* triclinic TlHGeF6 (P1): GGA-PBEsol (remark: doubtful) volume 15.7 Å³ per atom
* Ti6Ga2C (P4/mmm): GGA-PBEsol volume 14.7 Å³ per atom